* NbPd₂Ge₃ [Pmc2₁, No. 26]: r2SCAN meta-GGA interband ε_2 at 3 eV 16, interband ε_2 at 5 eV 12